zinc metaborate (ZnB₂O₄) (space group C2/c, no. 15) | r2SCAN | average volume per atom: 8.0 Å³/atom
InCd₂CuSe₄ (space group I4̄2m, no. 121) | r2SCAN+rVV10 | average volume per atom: 26.2 Å³/atom